At the DFT (r2SCAN) level, LaWO4Cl in Pnma, orthorhombic shows a number of electrons in occupied 2p states per O atom of 4.8, a centroid of the occupied O 2p PDOS (E_VBM = 0) of -2.26 eV, a number of electrons in occupied 3p states per Cl atom of 5.5 and a centroid of the occupied Cl 3p PDOS (E_VBM = 0) of -1.09 eV. According to DFT (r2SCAN), Ca5MnPb3 in P63/mcm, hexagonal has a number of electrons in occupied 3d states per Mn atom of 5.3, a centroid of the occupied Mn 3d PDOS (E_F = 0) of -4.22 eV, a number of electrons in occupied 6s states per Pb atom of 1.8, a centroid of the occupied Pb 6s PDOS (E_F = 0) of -8.41 eV, a number of electrons in occupied 6p states per Pb atom of 4.2 and a centroid of the occupied Pb 6p PDOS (E_F = 0) of -1.49 eV. According to DFT (r2SCAN), VIr2Zn2 in Cmmm, orthorhombic has a number of electrons in occupied 3d states per V atom of 3.8, a centroid of the occupied V 3d PDOS (E_F = 0) of -2.61 eV, a number of electrons in occupied 5d states per Ir atom of 8.1, a centroid of the occupied Ir 5d PDOS (E_F = 0) of -3.20 eV, a number of electrons in occupied 3d states per Zn atom of 10 and a centroid of the occupied Zn 3d PDOS (E_F = 0) of -7.31 eV. According to DFT (r2SCAN), Dy2Ni2Al in Immm, orthorhombic has a number of electrons in occupied 5d states per Dy atom of 2.2, a centroid of the occupied Dy 5d PDOS (E_F = 0) of -2.27 eV, a number of electrons in occupied 3d states per Ni atom of 8.9, a centroid of the occupied Ni 3d PDOS (E_F = 0) of -2.03 eV, a number of electrons in occupied 3p states per Al atom of 2.5 and a centroid of the occupied Al 3p PDOS (E_F = 0) of -2.54 eV. At the DFT (r2SCAN) level, LaYRhPd in Amm2 shows a number of electrons in occupied 5d states per La atom of 2.2, a centroid of the occupied La 5d PDOS (E_F = 0) of -2.36 eV, a number of electrons in occupied 4f states per La atom of 0.2, a centroid of the occupied La 4f PDOS (E_F = 0) of -2.09 eV, a number of electrons in occupied 4d states per Y atom of 1.8 and a centroid of the occupied Y 4d PDOS (E_F = 0) of -2.24 eV. At the r²SCAN+rVV10 level, CsNaZn2Br6 in C2/c, monoclinic shows a number of electrons in occupied 5p states per Cs atom of 6.0, a centroid of the occupied Cs 5p PDOS (E_VBM = 0) of -6.53 eV, a number of electrons in occupied 3d states per Zn atom of 10, a centroid of the occupied Zn 3d PDOS (E_VBM = 0) of -5.48 eV, a number of electrons in occupied 4p states per Br atom of 5.7 and a centroid of the occupied Br 4p PDOS (E_VBM = 0) of -1.30 eV. At the r²SCAN+rVV10 level, Rb2NaAlAs2 in Ibam, orthorhombic shows a number of electrons in occupied 4p states per Rb atom of 6.0, a centroid of the occupied Rb 4p PDOS (E_VBM = 0) of -12.01 eV, a number of electrons in occupied 3p states per Al atom of 1.9, a number of electrons in occupied 4s states per As atom of 1.6, a centroid of the occupied As 4s PDOS (E_VBM = 0) of -9.62 eV and a number of electrons in occupied 4p states per As atom of 4.4. At the r²SCAN+U level, SrLa3Cr4O12 in Cm, monoclinic shows a number of electrons in occupied 2p states per O atom of 4.9 and a centroid of the occupied O 2p PDOS (E_F = 0) of -3.31 eV. At the DFT (r2SCAN) level, Sr2HgF6 in Immm, orthorhombic shows a number of electrons in occupied 5d states per Hg atom of 10, a centroid of the occupied Hg 5d PDOS (E_VBM = 0) of -3.25 eV, a number of electrons in occupied 2p states per F atom of 5.8 and a centroid of the occupied F 2p PDOS (E_VBM = 0) of -1.58 eV. According to DFT (r2SCAN), Pd2Au3In in Fddd, orthorhombic has a number of electrons in occupied 4d states per Pd atom of 9.4, a centroid of the occupied Pd 4d PDOS (E_F = 0) of -2.51 eV, a number of electrons in occupied 5d states per Au atom of 9.7, a centroid of the occupied Au 5d PDOS (E_F = 0) of -4.54 eV, a number of electrons in occupied 5s states per In atom of 1.2 and a centroid of the occupied In 5s PDOS (E_F = 0) of -6.47 eV. According to DFT (r2SCAN), La3Rh8In in R3m, rhombohedral has a number of electrons in occupied 5s states per In atom of 1.2, a centroid of the occupied In 5s PDOS (E_F = 0) of -5.73 eV, a number of electrons in occupied 5p states per In atom of 1.8 and a centroid of the occupied In 5p PDOS (E_F = 0) of -3.15 eV. According to DFT (r2SCAN), ScMgPdGa in F-43m, cubic has a number of electrons in occupied 4p states per Ga atom of 2.9 and a centroid of the occupied Ga 4p PDOS (E_F = 0) of -2.51 eV. According to r²SCAN+U, Ba2CuUO6 in I4/mmm, tetragonal has a number of electrons in occupied 5f states per U atom of 2.5, a centroid of the occupied U 5f PDOS (E_VBM = 0) of -2.48 eV, a number of electrons in occupied 2p states per O atom of 4.9 and a centroid of the occupied O 2p PDOS (E_VBM = 0) of -2.60 eV. According to r²SCAN+U, MgMn4O8 in P-1, triclinic has a number of electrons in occupied 3d states per Mn atom of 4.9, a centroid of the occupied Mn 3d PDOS (E_VBM = 0) of -4.29 eV, a number of electrons in occupied 2p states per O atom of 5.0 and a centroid of the occupied O 2p PDOS (E_VBM = 0) of -3.80 eV. According to DFT (r2SCAN), CaSn(PO4)2 in P-3 has a number of electrons in occupied 5s states per Sn atom of 0.6, a centroid of the occupied Sn 5s PDOS (E_VBM = 0) of -8.43 eV, a number of electrons in occupied 5p states per Sn atom of 0.9, a centroid of the occupied Sn 5p PDOS (E_VBM = 0) of -6.01 eV, a number of electrons in occupied 3p states per P atom of 1.1 and a centroid of the occupied P 3p PDOS (E_VBM = 0) of -5.05 eV. At the DFT (r2SCAN) level, LaRhAl in Pbcm shows a number of electrons in occupied 5d states per La atom of 2.2, a centroid of the occupied La 5d PDOS (E_F = 0) of -2.26 eV, a number of electrons in occupied 4f states per La atom of 0.2, a centroid of the occupied La 4f PDOS (E_F = 0) of -1.82 eV, a number of electrons in occupied 4d states per Rh atom of 8.4 and a centroid of the occupied Rh 4d PDOS (E_F = 0) of -2.59 eV. According to DFT (r2SCAN), Th3As2N2 in C2/m, monoclinic has a number of electrons in occupied 4p states per As atom of 3.8, a centroid of the occupied As 4p PDOS (E_VBM = 0) of -1.59 eV, a number of electrons in occupied 2p states per N atom of 3.8 and a centroid of the occupied N 2p PDOS (E_VBM = 0) of -2.81 eV. At the DFT (r2SCAN) level, Pt3Au2In8 in Cmmm shows a number of electrons in occupied 5p states per In atom of 2.0 and a centroid of the occupied In 5p PDOS (E_F = 0) of -3.95 eV. According to DFT (r2SCAN), CaInSn4 in Cmmm, orthorhombic has a number of electrons in occupied 5s states per In atom of 1.5, a centroid of the occupied In 5s PDOS (E_F = 0) of -4.76 eV, a number of electrons in occupied 5p states per In atom of 1.9, a centroid of the occupied In 5p PDOS (E_F = 0) of -3.29 eV, a number of electrons in occupied 5s states per Sn atom of 1.6 and a centroid of the occupied Sn 5s PDOS (E_F = 0) of -6.78 eV. At the r²SCAN+rVV10 level, C5H7AgO2 in P21/c, monoclinic shows a number of electrons in occupied 2p states per O atom of 4.7 and a centroid of the occupied O 2p PDOS (E_VBM = 0) of -4.09 eV. At the r²SCAN+rVV10 level, AcP2 in Cc, monoclinic shows a number of electrons in occupied 6d states per Ac atom of 2.0, a number of electrons in occupied 5f states per Ac atom of 0.5, a centroid of the occupied Ac 5f PDOS (E_VBM = 0) of -2.93 eV, a number of electrons in occupied 3p states per P atom of 3.6 and a centroid of the occupied P 3p PDOS (E_VBM = 0) of -2.80 eV. At the DFT (r2SCAN) level, Ca3Ge2P4 in P21/c, monoclinic shows a number of electrons in occupied 4s states per Ge atom of 1.3, a centroid of the occupied Ge 4s PDOS (E_VBM = 0) of -9.54 eV, a number of electrons in occupied 4p states per Ge atom of 2.5, a number of electrons in occupied 3p states per P atom of 4.4 and a centroid of the occupied P 3p PDOS (E_VBM = 0) of -2.13 eV. At the r²SCAN+rVV10 level, CsLuS2 in R-3m shows a number of electrons in occupied 5p states per Cs atom of 5.9, a centroid of the occupied Cs 5p PDOS (E_VBM = 0) of -8.25 eV, a number of electrons in occupied 5d states per Lu atom of 1.8, a number of electrons in occupied 4f states per Lu atom of 14, a centroid of the occupied Lu 4f PDOS (E_VBM = 0) of -3.57 eV and a number of electrons in occupied 3p states per S atom of 4.9. According to r²SCAN+rVV10, TaNiTe2 in P21/c, monoclinic has a number of electrons in occupied 5p states per Te atom of 4.2 and a centroid of the occupied Te 5p PDOS (E_F = 0) of -3.77 eV. At the r²SCAN+U+rVV10 level, TlIn2CrCl6 in P21/c, monoclinic shows a number of electrons in occupied 3d states per Cr atom of 4.5, a centroid of the occupied Cr 3d PDOS (E_VBM = 0) of -3.23 eV, a number of electrons in occupied 3p states per Cl atom of 5.4 and a centroid of the occupied Cl 3p PDOS (E_VBM = 0) of -3.16 eV. At the DFT (r2SCAN) level, Sc2NiSi2 in C2/m, monoclinic shows a number of electrons in occupied 3d states per Sc atom of 1.9, a centroid of the occupied Sc 3d PDOS (E_F = 0) of -2.03 eV, a number of electrons in occupied 3d states per Ni atom of 8.9, a centroid of the occupied Ni 3d PDOS (E_F = 0) of -2.37 eV, a number of electrons in occupied 3p states per Si atom of 3.2 and a centroid of the occupied Si 3p PDOS (E_F = 0) of -3.23 eV. At the DFT (r2SCAN) level, SmAsO4 in I41/amd shows a number of electrons in occupied 5d states per Sm atom of 1.1, a centroid of the occupied Sm 5d PDOS (E_VBM = 0) of -2.62 eV, a number of electrons in occupied 4s states per As atom of 0.5, a centroid of the occupied As 4s PDOS (E_VBM = 0) of -7.75 eV, a number of electrons in occupied 4p states per As atom of 1.2 and a centroid of the occupied As 4p PDOS (E_VBM = 0) of -4.27 eV. According to DFT (r2SCAN), Ca5YPt6 in Cmmm, orthorhombic has a number of electrons in occupied 4d states per Y atom of 2.1, a centroid of the occupied Y 4d PDOS (E_F = 0) of -3.17 eV, a number of electrons in occupied 5d states per Pt atom of 9.4 and a centroid of the occupied Pt 5d PDOS (E_F = 0) of -2.82 eV. At the DFT (r2SCAN) level, Ca2PtZn4Ge3 in P-4m2, tetragonal shows a number of electrons in occupied 5d states per Pt atom of 9.3, a centroid of the occupied Pt 5d PDOS (E_F = 0) of -3.06 eV, a number of electrons in occupied 3d states per Zn atom of 10, a centroid of the occupied Zn 3d PDOS (E_F = 0) of -7.64 eV, a number of electrons in occupied 4s states per Ge atom of 1.7 and a centroid of the occupied Ge 4s PDOS (E_F = 0) of -8.84 eV. At the DFT (r2SCAN) level, Ag9Al2Sn in P4/mmm, tetragonal shows a number of electrons in occupied 5p states per Sn atom of 3.2 and a centroid of the occupied Sn 5p PDOS (E_F = 0) of -3.35 eV. At the DFT (r2SCAN) level, CuNb13O33 in C2/m shows a number of electrons in occupied 3d states per Cu atom of 9.6, a centroid of the occupied Cu 3d PDOS (E_VBM = 0) of -0.66 eV, a number of electrons in occupied 4d states per Nb atom of 2.5, a centroid of the occupied Nb 4d PDOS (E_VBM = 0) of -5.12 eV, a number of electrons in occupied 2p states per O atom of 4.8 and a centroid of the occupied O 2p PDOS (E_VBM = 0) of -3.88 eV. According to DFT (r2SCAN), Hf3CoRu2 in P4/mmm, tetragonal has a number of electrons in occupied 5d states per Hf atom of 3.0, a centroid of the occupied Hf 5d PDOS (E_F = 0) of -2.82 eV, a number of electrons in occupied 3d states per Co atom of 7.7, a centroid of the occupied Co 3d PDOS (E_F = 0) of -2.42 eV, a number of electrons in occupied 4d states per Ru atom of 7.4 and a centroid of the occupied Ru 4d PDOS (E_F = 0) of -2.80 eV.